First-principles data

Q: What does RPBE give for Co diffusion along the (10-11)[1-210] symmetric tilt grain boundary in hcp Ru (remark: the same calculation in r2SCAN missed its lab check)?
A: The segregation energy from the energetically most favorable site in bulk ruthenium (negative if exothermic) is -0.37 eV.

Q: What does rev-vdW-DF2 give for C diffusion along the coincidence interface of Ru(0001) with two sheets of graphene (lattice-matched at 13:16 surface cells with a 13.9° twist, mismatch strain of -1% and -1% taken up by graphene) (remark: the same calculation in r2SCAN missed its lab check; an idealized interface)?
A: The segregation energy from the energetically most favorable site in bulk ruthenium (negative if exothermic) is -0.22 eV.